Calculated properties

* B2 TiZn (Pm-3m), point defect Zn_Ti^×, 32-atom cell, Zn-rich growth conditions: r2SCAN meta-GGA E_f 0.2 eV
* IrPtSi2(010) surface (P21/m), film 7.1 angstroms in thickness: DFT-LDA work function φ 5.0 eV
* Zr4PtZn (C2/m), (100) surface, 16.3 Å film: DFT-LDA work function φ 3.5 eV
* Bi, (11-20)-cut slab, ~12 Å thick, outermost Bi replaced by In: HSE06 hybrid DFT computed E_gap 0.0 eV
* MoSi4W(100) surface (C2/m), film 15.7 angstroms in thickness: DFT (PBEsol) work function φ 4.6 eV
* In3GaSe4 (P3m1), neutral Ga vacancy, 32-atom cell, from the pure elements: PBE+D3(BJ) E_f 2.2 eV
* AlB2, (10-11)-cut slab, ~12 Å thick, outermost Al replaced by Mn: DFT (PBEsol) mean NN distance 1.898 Å, z_max − z_min of the atomic positions 10.51 Å, shortest interatomic distance between a substituted site and the remainder of the film 2.200 Å
* beta-NOTa(010) surface (P21/c), film 7.6 angstroms in thickness: WC ionization potential (IP) 3.3 eV
* Li2CdPd (Fm-3m), Sb substituting for Pd, 1 in 8: optB88-vdW DOS near EF (about ±0.4 eV) 0.276 states/eV per atom
* GaHg2Pb2Pt (R-3m), point defect Al_Pt, 1 in every 4 substituted: DFT (PBE) lattice constant a 4.744 Å, lattice parameter c 24.69 Å, average of the 8 shortest interatomic distances from the doping site 3.013 Å, change in average atomic volume 1.825 %
* MgZnSe2, (11-20) film, about 8 Å thick ({110} on the underlying cubic axes), with O for the outermost Se: GLLB-SC computed E_gap 3.7 eV
* NaGaO2 (R-3m), neutral O vacancy, 28-atom cell, from the pure elements: DFT (PBEsol) E_f 5.3 eV
* TiRu3O8 (R-3): DFT-LDA DOS near EF (about ±0.4 eV) 0.671 states/eV per atom
* SnGeSb4Se8 (C2/m), sheet, 2 layers: rVV10 ionization potential (IP) 5.3 eV
* GeBi2Te4 (R-3m): HSE06@PBE computed largest spacing between adjacent energy levels near the Fermi level 0.874 eV, computed energy separation between the highest filled and lowest empty states 0.874 eV; vs measured: band gap = 0.2 eV (0 K)
* InGa3Se4 (P3m1), neutral Se vacancy (site 2 of 4), 32-atom cell, from the pure elements: MACE-MPA-0+D3(BJ) (machine-learned potential) E_f 3.0 eV